DFT results

ordered Sn₀.₅GeSi₁.₅N₄ (space group Pm, No. 6), -1% uniaxial strain parallel to [001]
functional: PET-OMat-S (machine-learned potential)
strain energy: 0.870 meV per atom
uniaxial stress (+ tensile, − compressive): -2.228 GPa

wurtzite GaSb (space group P6₃mc, No. 186), -2% equibiaxial strain in (101̄0)
functional: PBEsol
strain energy: 8.071 meV per atom
mean in-plane normal stress in the tension-positive convention: -2.280 GPa

BaFe₂TiO₆ (space group R3, No. 146), -1% uniaxial strain parallel to [0001]
functional: PET-OMat-S (machine-learned potential)
strain energy: 0.742 meV per atom
uniaxial stress (+ tensile, − compressive): -1.934 GPa

B₂AsSb (space group P3m1, No. 156), -1.6% equibiaxial strain in (0001)
functional: PBE
strain energy: 8.368 meV per atom
mean in-plane normal stress in the tension-positive convention: -5.156 GPa

GeSi2O6 (space group C222), +1.6% uniaxial strain along [001]
functional: PBE
strain energy: 0.910 meV per atom
uniaxial stress (+ tensile, − compressive): 1.298 GPa

InGa2AlSb4 (space group R3m), -3% uniaxial strain along [0001]
functional: r2SCAN
strain energy: 8.112 meV per atom
uniaxial stress (+ tensile, − compressive): -2.821 GPa

BaCuF₄ (space group Cmc2₁, No. 36), -1.5% equibiaxial strain in (001)
functional: MACE-MPA-0+D3(BJ) (machine-learned potential)
strain energy: 1.449 meV per atom
mean in-plane normal stress in the tension-positive convention: -1.065 GPa

HfSnGe₂O₈ (space group Cmm2, No. 35), +1.2% equibiaxial strain in (010)
functional: SevenNet-l3i5 (machine-learned potential)
strain energy: 5.163 meV per atom
mean in-plane normal stress in the tension-positive convention: 5.994 GPa

Al₄HfZrC₅ (space group R3m, No. 160), -0.75% uniaxial strain parallel to [112̄0]
functional: MACE-MPA-0 (machine-learned potential)
strain energy: 0.639 meV per atom
uniaxial stress (+ tensile, − compressive): -2.284 GPa

LaYO₃ (space group P3m1, No. 156), -2% uniaxial strain parallel to [0001]
functional: MACE-MPA-0 (machine-learned potential)
strain energy: 1.835 meV per atom
uniaxial stress (+ tensile, − compressive): -1.909 GPa

ordered Ge₀.₇₅Si₀.₂₅O₂ (space group C2, No. 5), +1.6% equibiaxial strain in (010)
functional: PET-MAD-S 1.6+D3(BJ) (machine-learned potential)
strain energy: 0.997 meV per atom
mean in-plane normal stress in the tension-positive convention: 0.716 GPa

ordered Sr₀.₅Ba₀.₅RuO₃ (space group P4/mmm, No. 123), -1.5% equibiaxial strain in (001)
functional: MACE-MPA-0 (machine-learned potential)
strain energy: 4.086 meV per atom
mean in-plane normal stress in the tension-positive convention: -3.433 GPa

In2CTe (space group R3m), +1.5% uniaxial strain along [0001], other dimensions held
functional: SevenNet-l3i5 (machine-learned potential)
strain energy: 1.231 meV per atom
uniaxial stress (+ tensile, − compressive): 0.990 GPa

SiO2 (space group C2221), +2% uniaxial strain along [001]
functional: WC
strain energy: 0.612 meV per atom
uniaxial stress (+ tensile, − compressive): 0.856 GPa

SnGeO4 (space group Cmmm), +1.5% uniaxial strain along [100]
functional: rigid-ion Morse (force field)
strain energy: 2.715 meV per atom
uniaxial stress (+ tensile, − compressive): 5.396 GPa

Ga₂NP (space group Cm, No. 8), +1.5% uniaxial strain parallel to [001]
functional: PBEsol
strain energy: 1.664 meV per atom
uniaxial stress (+ tensile, − compressive): 2.552 GPa